DFT results

Formula & Symmetry & Case & Theory & QTAIM atomic charge of P in the ground state [e] \\
\hline
germanium-I & - & H–P complex (H$_{i}$–P$_{Ge}$), at the measured lattice, charge 0, atom: P with 3 Ge at 2.38 Å, part of the defect & r2SCAN & -0.56 \\
4H-carborundum & P6$_{3}$mc, No. 186 & P–F complex (P$_{Si}$–F$_{C}$), 4H polytype, charge 0, on the Si site with 4 C at 1.89 to 1.90 Å and the C site with 4 Si at 1.89 Å, atom: P with 3 C at 1.85 to 1.88 Å, part of the defect & r2SCAN & 1.25 \\